When gaseous AsH(NMe2)⁺ (cation of: (dimethylamido)hydridoarsenic) is calculated with ωB97M-V//ωB97X-D3(BJ), the spin multiplicity of the ground state is 1.
We ran ωB97M-V//ωB97X-D3(BJ) on gaseous Ni(OMe) (name: methoxonickel) and found that its spin multiplicity of the ground state is 2.
When gaseous RhO(OH)2⁻ (anion of: dihydroxooxorhodium) is calculated with ωB97M-V//ωB97X-D3(BJ) (remark: a ground state's spin is unsure), the spin multiplicity of the ground state is 1.
When gaseous MoMeF2 (name: difluoro(methyl)molybdenum) is calculated with ωB97M-V//ωB97X-D3(BJ), the spin multiplicity of the ground state is 4.
When gaseous Rh(cyclo[C(CH2CH2)CHCHCHCH])(chd) (chd: 1,3-cyclohexadiene) is calculated with ωB97M-V//ωB97X-D3(BJ), the ground-state spin multiplicity is 2.
When gaseous Y(iPr-fmd)2⁻ (anion of: bis(N,N'-diisopropylformamidinato)yttrium) is calculated with ωB97M-V//ωB97X-D3(BJ) (remark: a ground state's spin is unsure; more diffuse functions might bind the anion more; the ion is at best metastable), the spin multiplicity of the ground state is 1.
When gaseous Cr(C6H6)(CO)3 is calculated with ωB97M-V//PBE0-D3(BJ), the ground-state spin multiplicity is 1.
We ran ωB97M-V//ωB97X-D3(BJ) on gaseous PtOF (name: fluorooxoplatinum) (remark: a ground state's spin is unsure) and found that its spin multiplicity of the ground state is 4.
We ran ωB97M-V//ωB97X-D3(BJ) on gaseous Zr(NEtMe)3⁻ (anion of: tris(ethylmethylamido)zirconium) (remark: more diffuse functions might bind the anion more) and found that its spin multiplicity of the ground state is 1.
We ran ωB97M-V//ωB97X-D3(BJ) on gaseous Mo(C2H4)(CO)2 (name: dicarbonyl(ethylene)molybdenum) and found that its spin multiplicity of the ground state is 1.
When gaseous CoOBr2⁺ (rearranged, cation of: dibromooxocobalt) is calculated with ωB97M-V//ωB97X-D3(BJ), the spin multiplicity of the ground state is 5.
We ran ωB97M-V//ωB97X-D3(BJ) on gaseous Au(NH3)⁺ (cation of: amminegold) and found that its spin multiplicity of the ground state is 1.
When gaseous Cu(OiPr) is calculated with ωB97M-V//PBE0-D3(BJ), the ground-state spin multiplicity is 1.
When gaseous IrOF⁺ (cation of: fluorooxoiridium) is calculated with ωB97M-V//ωB97X-D3(BJ), the spin multiplicity of the ground state is 2.
When gaseous FeF(CO)2⁻ (anion of: dicarbonylfluoroiron) is calculated with ωB97M-V//ωB97X-D3(BJ) (remark: spin-contaminated), the spin multiplicity of the ground state is 3.
We ran ωB97M-V//ωB97X-D3(BJ) on gaseous NbFCl3⁻ (anion of: trichlorofluoroniobium) and found that its spin multiplicity of the ground state is 3.
When gaseous MoHI3 is calculated with ωB97M-V//ωB97X-D3(BJ), the ground-state spin multiplicity is 3.
When gaseous Co(acac)⁻ (anion of: (acetylacetonato)cobalt) is calculated with ωB97M-V//ωB97X-D3(BJ), the spin multiplicity of the ground state is 4.
We ran ωB97M-V//ωB97X-D3(BJ) on gaseous Mo(OAc)3⁻ (anion of: tris(acetato)molybdenum) and found that its spin multiplicity of the ground state is 5.
When gaseous TiCpCl (name: chloro(cyclopentadienyl)titanium) is calculated with ωB97M-V//ωB97X-D3(BJ), the spin multiplicity of the ground state is 3.
We ran ωB97M-V//ωB97X-D3(BJ) on gaseous TiFCl⁻ (anion of: chlorofluorotitanium) (remark: a ground state's spin is unsure) and found that its spin multiplicity of the ground state is 2.
We ran ωB97M-V//ωB97X-D3(BJ) on gaseous Ru(dmae)2 (name: bis(2-dimethylaminoethoxo)ruthenium) (remark: a ground state's spin is unsure) and found that its spin multiplicity of the ground state is 3.
When gaseous PF2 is calculated with ωB97M-V//PBE0-D3(BJ), the ground-state spin multiplicity is 2.
When gaseous AlMe(OiPr)⁻ (anion of: isopropoxo(methyl)aluminium) is calculated with ωB97M-V//ωB97X-D3(BJ), the spin multiplicity of the ground state is 1.